| Crystal | Space group | Functional | Result |
|---|---|---|---|
| lithium nickel palladium hydride Li2NiPdH6 | Fm-3m | DFT-r2SCAN | unscreened plasma energy of the conduction electrons 5.71 eV; lowest volume plasmon energy E_p 4.29 eV; width of the transparency window above the plasmon 0.33 eV; localized surface plasmon resonance quality factor −ε_1/ε_2 at 633 nm 0.05; solar absorptance α_s (opaque) 29 %; VLT (10 nm film) 27 % |
| bismuth plutonium oxide BiPuO4 | I4_1/amd | r2SCAN+U | unscreened plasma energy of the conduction electrons 2.23 eV; minimum Drude plasma frequency over polarization directions 1.42 eV; lowest volume plasmon energy E_p 14.69 eV; solar absorptance α_s (opaque) 75 %; VLT (10 nm film) 74 %; energy width ΔE of the hyperbolic window 0.00 eV |
| BaCaAg2Au2 | P-3m1 | DFT-r2SCAN | unscreened plasma energy of the conduction electrons 4.19 eV; minimum Drude plasma frequency over polarization directions 2.91 eV; lowest volume plasmon energy E_p 8.12 eV; localized surface plasmon resonance quality factor −ε_1/ε_2 at 633 nm 0.50; solar absorptance α_s (opaque) 41 %; VLT (10 nm film) 36 % |
| Ba-Sr-Al-Sn compound Ba3Sr2Al5Sn | P-6m2 | DFT-r2SCAN | unscreened plasma energy of the conduction electrons 2.17 eV; minimum Drude plasma frequency over polarization directions 1.88 eV; lowest volume plasmon energy E_p 10.36 eV; solar absorptance α_s (opaque) 48 %; VLT (10 nm film) 28 %; energy width ΔE of the hyperbolic window 0.00 eV |
| Au5Sb3 | P4/mmm | DFT-r2SCAN | unscreened plasma energy of the conduction electrons 6.61 eV; lowest volume plasmon energy E_p 9.28 eV; localized surface plasmon resonance quality factor −ε_1/ε_2 at 633 nm 1.2; solar absorptance α_s (opaque) 20 %; VLT (10 nm film) 19 %; energy width ΔE of the hyperbolic window 0.00 eV |
| Ca-Ag-Al compound CaAg4Al6 | P-6m2 | DFT-r2SCAN | unscreened plasma energy of the conduction electrons 4.73 eV; minimum Drude plasma frequency over polarization directions 4.15 eV; lowest volume plasmon energy E_p 12.87 eV; localized surface plasmon resonance quality factor −ε_1/ε_2 at 633 nm 0.60; solar absorptance α_s (opaque) 29 %; VLT (10 nm film) 21 % |
| vanadium gallium carbide V4GaC3 | P6_3/mmc | DFT-r2SCAN | unscreened plasma energy of the conduction electrons 2.58 eV; minimum Drude plasma frequency over polarization directions 1.45 eV; lowest volume plasmon energy E_p 13.21 eV; solar absorptance α_s (opaque) 42 %; VLT (10 nm film) 21 %; energy width ΔE of the hyperbolic window 0.00 eV |
| Pt-Cu-Au compound Pt8Cu2Au | C2/m | DFT-r2SCAN | unscreened plasma energy of the conduction electrons 3.61 eV; minimum Drude plasma frequency over polarization directions 3.25 eV; localized surface plasmon resonance quality factor −ε_1/ε_2 at 633 nm 0.83; solar absorptance α_s (opaque) 25 %; VLT (10 nm film) 18 %; energy width ΔE of the hyperbolic window 0.00 eV |
| Ca2Pd4CuAs3 | P-4m2 | DFT-r2SCAN | unscreened plasma energy of the conduction electrons 4.00 eV; minimum Drude plasma frequency over polarization directions 3.14 eV; lowest volume plasmon energy E_p 13.80 eV; localized surface plasmon resonance quality factor −ε_1/ε_2 at 633 nm 0.24; solar absorptance α_s (opaque) 44 %; VLT (10 nm film) 39 % |
| Sc-Ti-Pt compound Sc3TiPt4 | I4/mmm | DFT-r2SCAN | unscreened plasma energy of the conduction electrons 5.44 eV; minimum Drude plasma frequency over polarization directions 5.04 eV; lowest volume plasmon energy E_p 12.27 eV; localized surface plasmon resonance quality factor −ε_1/ε_2 at 633 nm 1.1; solar absorptance α_s (opaque) 36 %; VLT (10 nm film) 57 % |
| MnCoB | Fmmm | DFT-r2SCAN | unscreened plasma energy of the conduction electrons 3.12 eV; minimum Drude plasma frequency over polarization directions 2.54 eV; lowest volume plasmon energy E_p 23.44 eV; solar absorptance α_s (opaque) 44 %; VLT (10 nm film) 21 %; energy width ΔE of the hyperbolic window 0.00 eV |
| magnesium nickel rhodium nitride MgNiRh2N | P4/mmm | DFT-r2SCAN | unscreened plasma energy of the conduction electrons 3.81 eV; minimum Drude plasma frequency over polarization directions 3.71 eV; lowest volume plasmon energy E_p 13.28 eV; localized surface plasmon resonance quality factor −ε_1/ε_2 at 633 nm 0.54; solar absorptance α_s (opaque) 39 %; VLT (10 nm film) 35 % |